Calculated properties

## amorphous SiO2 with a surface OH density of 4.1 nm⁻², band of the Si-O stretch of O bonded to Hf and Si (mixed with the symmetric Hf-O stretch of O bonded to Hf and Si; the highest in wavenumber of 3 such; one mode per cell) at the reacting site after the step O-H* + (O)2HfCl2* → (O)3HfCl* + HCl (earlier: HfCl4 binds at O-H and loses Cl as HCl, then the grafted group loses Cl as HCl to another O-H), supercell cross-section 1.5 nm²
rev-vdW-DF2 results
remark: such values missed their lab check in r2SCAN+rVV10; one small patch, and a learned potential made the glass; the product may have lower forms
harmonic wavenumber: 1063 cm-1